DFT results

[BLYP] WZrN₂ (space group No. 187), neutral W vacancy, 32-atom supercell, referenced to the pure elements (remark: doubtful: it includes the strain energy of another functional's geometry): E_form = -1.95 eV
[PBE] ZrHfSi₂O₈ (space group No. 119), neutral Si vacancy (site 1 of 2), 36-atom supercell, referenced to the pure elements (remark: doubtful: it includes the strain energy of another functional's geometry): E_form = 14.66 eV
[r2SCAN+D3(BJ)] ZrSSe (space group P3m1), neutral S vacancy, 27-atom cell, from the pure elements: E_form = 4.00 eV
[r2SCAN] SnGeO₄ (space group No. 30), neutral O vacancy (next to 1 Ge and 2 Sn), 24-atom supercell, referenced to the pure elements: E_form = 4.26 eV
[MACE-MPA-0 (machine-learned potential)] TaC (tantalum carbide) (space group No. 139), neutral O interstitial defect, -2% biaxial (001) strain, 32-atom supercell, elemental reference states: E_form = 3.06 eV
[PW91] Pb2AlNbO6 (space group P4/mmm), neutral O vacancy (next to 2 Al), 30-atom cell, from the pure elements (remark: doubtful: it includes the strain energy of another functional's geometry): E_form = 4.87 eV
[r2SCAN+rVV10] Ga₄TeSe₃ (space group No. 156), neutral Ga-on-Te antisite defect, 32-atom supercell, referenced to the pure elements (remark: doubtful: it includes the strain energy of another functional's geometry): E_form = 3.07 eV
[rev-vdW-DF2] MoWSe₂Te₂ (space group No. 156), neutral W self-interstitial, +2.25% biaxial (0001) strain, 24-atom supercell, elemental reference states: E_form = 4.34 eV
[SevenNet-0 (machine-learned potential)] SnSiC₂ (space group No. 156), neutral Sn vacancy (site 3 of 3), 36-atom supercell, referenced to the pure elements: E_form = 5.12 eV
[PBE+D4] Al₆GaAs₇ (space group No. 8), neutral As-on-Al antisite defect (site 3 of 6), 42-atom supercell, referenced to the pure elements (remark: doubtful: it includes the strain energy of another functional's geometry): E_form = 2.21 eV
[PBEsol] stishovite (SiO2) (space group P42/mnm), neutral Si vacancy, 24-atom cell, Si-rich: E_form = 14.25 eV
[r2SCAN] Al₅Ga₂InN₈ (space group No. 111), neutral In-on-Al antisite defect (site 2 of 2), 32-atom supercell, referenced to the pure elements (remark: doubtful: it includes the strain energy of another functional's geometry): E_form = 3.57 eV
[r2SCAN] B2 ZnAu, neutral Zn vacancy, 32-atom supercell, Zn-rich conditions: E_form = 0.52 eV
[PBE] CSi₂ (space group No. 156), neutral C vacancy (site 1 of 2), 24-atom supercell, C-rich conditions (remark: doubtful: it includes the strain energy of another functional's geometry): E_form = 0.85 eV
[PBEsol] Ge7Si (space group R3), neutral Ge vacancy (site 2 of 3), 32-atom cell, Ge-rich: E_form = 0.93 eV
[PBEsol] HfZrTi2N4 (space group I-4m2), neutral N interstitial, 32-atom cell, from the pure elements: E_form = 2.80 eV
[PBE] BaSnO₃ (barium stannate) (space group No. 65), neutral Ba vacancy, -1.2% biaxial (110) strain, 30-atom supercell, elemental reference states: E_form = 8.56 eV
[vdW-DF-C09] SnPb₂Se₃ (space group No. 10), neutral H interstitial defect, 24-atom supercell, referenced to the pure elements (remark: doubtful: it includes the strain energy of another functional's geometry): E_form = 1.26 eV
[revPBE] GeSi₅ (space group No. 119), neutral Si vacancy (site 1 of 3), 30-atom supercell, Ge-rich conditions: E_form = 3.73 eV
[MACE-MPA-0 (machine-learned potential)] TeSe₅ (space group No. 1), neutral Se vacancy (site 2 of 5), 30-atom supercell, Te-rich conditions (remark: doubtful: it relaxed to a cell whose proportions differ from the given one's by over 8%): E_form = 0.66 eV
[PBE+D3(BJ)] ZrHf₃Se₆Te₂ (space group No. 6), neutral Se vacancy (site 1 of 6), 24-atom supercell, referenced to the pure elements: E_form = 3.89 eV
[r2SCAN+D4] NaNCO (space group No. 160), neutral Na vacancy, 52-atom supercell, referenced to the pure elements (remark: doubtful: it includes the strain energy of another functional's geometry): E_form = 5.20 eV
[r2SCAN+D4] ZnSb2O4 (space group P42/mbc), neutral Li interstitial, 28-atom cell, from the pure elements (remark: doubtful: it includes the strain energy of another functional's geometry): E_form = 0.18 eV
[optB88-vdW] SnSi3O8 (space group Cmmm), neutral Si vacancy (site 1 of 2), 24-atom cell, from the pure elements: E_form = 12.41 eV
[MACE-MPA-0 (machine-learned potential)] cubic tin telluride, neutral Te vacancy, 32-atom supercell, Sn-rich conditions: E_form = 1.13 eV
[PBEsol] Zr₂Al₄C₅ (space group No. 166), neutral Zr vacancy, 33-atom supercell, referenced to the pure elements: E_form = 8.79 eV
[SevenNet-l3i5 (machine-learned potential)] PdTa₂S₆ (space group No. 12), neutral S vacancy (site 1 of 3), 27-atom supercell, referenced to the pure elements (remark: doubtful: it includes the strain energy of another functional's geometry): E_form = 1.50 eV
[PBE] Ge₃Si₅ (space group No. 156), neutral Si vacancy (site 4 of 5), 32-atom supercell, Si-rich conditions: E_form = 2.42 eV
[PBEsol] GaAl2N3 (space group P3m1), neutral N vacancy (next to 1 Al and 3 Ga), 24-atom cell, from the pure elements: E_form = 3.81 eV
[r2SCAN] Zn₆Te₅Se (space group No. 157), neutral Te vacancy (site 1 of 2), 36-atom supercell, referenced to the pure elements: E_form = 3.57 eV
[LDA] SnGe₂SiO₈ (space group No. 12), neutral O vacancy (next to 2 Ge and 1 Si), 36-atom supercell, referenced to the pure elements (remark: doubtful): E_form = 4.97 eV
[r2SCAN] ZnCdSSe (space group No. 156), neutral S self-interstitial, 36-atom supercell, referenced to the pure elements (remark: doubtful: it includes the strain energy of another functional's geometry): E_form = 0.73 eV